First-principles data

compound	symmetry	system	theory	remark	result	measured
CaCuF$_6$	R-3	neutral Ca vacancy, 32-atom cell	LDA	doubtful: the run may have ended in a false, metastable or unconverged electronic or spin state	DOS near E$_F$ (about ±0.4 eV) 0.618 states/eV per atom; electron spin polarization in an energy window around E$_F$ 9.53 %; total magnetic moment per cell 0.907 μB; maximum spin magnetic moment on a single atom 0.451 μB	-
Ta3MoS6Se2	Imm2	Nb substituting for Ta (next to 4 S and 2 Se), 1 in 6	rVV10	-	DOS near E$_F$ (about ±0.4 eV) 0.570 states/eV per atom	-
NbAg$_3$	Fm-3m	-	r²SCAN	-	crystal density 10.01 g/cm3; avg. NN distance r$_{NN}$ 2.821 angstrom; a-axis lattice constant 6.514 angstrom; Nb–neighbour distance averaged over the 8 closest atoms 2.821 angstrom; Ag–neighbour distance averaged over the 8 closest atoms 2.821 angstrom	-
V$_5$P$_3$	P6$_3$/mcm	-	r2SCAN+D3(BJ)-ATM+SOC	-	DOS near E$_F$ (about ±0.4 eV) 0.823 states/eV per atom	-
HfNbTi$_3$C$_5$	R3m	neutral H interstitial, 40-atom cell	SG4	-	DOS near E$_F$ (about ±0.4 eV) 0.234 states/eV per atom	-
HgZnS2	Pna21	P substituting for S (site 1 of 2), 1 in 16	optB88-vdW	doubtful: it includes the strain energy of another functional's geometry	substitutional energy 2.23 eV	-
BaSrTe$_2$(1 1 0) surface	P4/mmm	13.6 Å film	HSE	-	avg. NN distance r$_{NN}$ 3.375 angstrom; separation of the film's two opposite outermost atomic planes 10.54 angstrom; minimum nearest-neighbour distance 3.281 angstrom	-
KLaO2	P63/mmc	Sr substituting for K, 1 in 8	MS1	doubtful: it includes the strain energy of another functional's geometry	substitutional energy 0.61 eV	-
AgInSe$_2$	R-3m	Pb-for-Ag substitution, 1 in 7	r²SCAN	-	a-axis lattice constant 3.989 angstrom; lattice constant c 20.11 angstrom; average distance from the dopant site to its 6 nearest neighbors 2.967 angstrom; ΔV$_{atom}$/V$_{atom}$ 2.371 %	-
RhPdZnGa(1 1 0) surface	F-43m	8.5 Å film	PET-MAD-S 1.6 (machine-learned potential)	-	surface energy σ 1.44 J m⁻²	-
Sc$_4$TeSe$_3$Cl$_4$	Fmm2	-	r2SCAN+D3(BJ)	-	enthalpy of formation -2.10 eV atom⁻¹	-
PdAl2	Fm-3m	Pb substituting for Al, 1 in 32	r²SCAN	doubtful	DOS near E$_F$ (about ±0.4 eV) 0.316 states/eV per atom	-
NaBa$_3$Ru$_2$O$_9$	P6$_3$/mmc	Mn-for-Ru substitution, 1 in 4	PBEsol+DMFT	not the ground state	long-time d-shell moment in the paramagnet (maximum over sites) 2.684 μB; max. instantaneous d moment 2.969 μB	-
SrPdSb(11-20) surface	P-6m2	9.1 Å film	TASK	-	vacuum work function 3.51 eV	-
CTa$_2$	-	(11-20) film, about 8 Å thick, with Sc for the outermost Ta	GGA-PBEsol	-	avg. NN distance r$_{NN}$ 2.109 angstrom; height difference Δz between the highest and lowest atoms 6.331 angstrom; d$_{NN}$ between a substituted site and the rest of the film 2.086 angstrom	-
La$_6$IrCo	R-3	-	AM05	-	DOS near E$_F$ (about ±0.4 eV) 1.171 states/eV per atom	-
chalcopyrite ZnSnAs$_2$	I-42d	vanadium-for-Zn substitution, 1 in 8	r²SCAN	-	calculated largest E$_g$ near the Fermi energy 0.450 eV; calculated energy gap between occupied and unoccupied states 0.000 eV	undoped ZnSnAs2 (I-42d): band gap = 0.7 eV
intermetallic MgLaAu2Zn2	C2/m, No. 12	-	vdW-DF3-opt1	-	cell volume per atom 20.0 A^3/atom	-
Sc3O	R-3c	(10-10) surface, 4.8 Å film	MACE-MPA-0 (machine-learned potential)	-	surface energy σ 1.27 J m⁻²	-
Rb$_4$GaI$_5$(1 0 0) surface	I4	5.6 Å film	SG4	-	ionisation energy 4.95 eV	-
In$_2$Sb$_4$Se$_4$Te$_5$	Cm	-	HSEsol	-	calculated lowest direct bandgap 0.600 eV	-
Hf3Rh2CuGaAl2	Cm	neutral Hf vacancy (site 2 of 2), 27-atom cell	GGA-PBEsol	-	DOS near E$_F$ (about ±0.4 eV) 0.490 states/eV per atom	-
LaY$_4$P$_5$	Immm	-	EV93	-	DOS near E$_F$ (about ±0.2 eV) 0.071 states/eV per atom	-
PdAuIn4	P4/mmm	neutral B interstitial, 24-atom cell	LDA	-	DOS near E$_F$ (about ±0.4 eV) 0.331 states/eV per atom	-